First-principles data

According to HSE06, TiNb3CN3 (P3m1, no. 156) ((0001) biaxial strain, ε = +0.8%) has a computed band-gap energy of 0.0 eV. At the PBEsol level, KTaO2 (R3m, no. 160) shows a θ_D from the mean sound velocity of 480.7 K. According to HISS, TaWB (P4/mbm, no. 127) (remark: without LO-TO splitting) has a maximum zone-center phonon frequency (no LO-TO splitting) of 614 cm^-1. At the evGW@r²SCAN level, Al5InP2As4 (P3m1, no. 156) shows a computed E_g (direct) of 2.215 eV.